Formula & Symmetry & System & Theory & Remark & Result & experimental value \\
\hline
Ir$_5$CuAl$_4$ & P4/mmm & - & PET-OMat-S (machine-learned potential) & - & elastic constant C44 124.4 GPa; Poisson's ratio (Hill average) 0.280; longitudinal speed of sound in a polycrystal 5.221 km/s; transverse speed of sound in a polycrystal 2.885 km/s; elastic Debye temperature 400.8 K & - \\
CaZnGa$_3$ & I-4m2 & - & r²SCAN+SOC & - & theoretical band gap 0.00 eV & - \\
HfRu$_2$P$_2$ & I4/mmm & - & RPA@r²SCAN & - & formation energy -0.74 eV per atom & - \\
In$_2$Al$_3$GaAs$_4$P$_2$ & Cm & at 1 GPa & DFT (PBEsol) & - & lowest optical phonon at the zone centre (negative if imaginary) 32.91 cm⁻¹ & - \\
AgNi$_2$In & P6$_3$/mmc & - & DFT (PBEsol) & doubtful & phonon-limited resistivity at 300 K 13.0 μΩ cm & - \\
HfNbV$_4$ & F-43m & - & HSE06 hybrid DFT & - & theoretical band gap 0.00 eV & - \\
6H-SiC & P6$_3$mc & - & HSE06 hybrid DFT & - & theoretical smallest direct gap 4.154 eV & SiC (3C, F-43m): smallest direct gap = 6.0 eV (298 K) \\
V$_5$Mo$_2$ & I4/mmm & - & PET-OMAD-S (machine-learned potential) & - & elastic constant C44 9.08 GPa; Poisson's ratio (Hill average) 0.436; longitudinal speed of sound in a polycrystal 5.366 km/s; transverse speed of sound in a polycrystal 1.809 km/s; elastic Debye temperature 256.9 K & - \\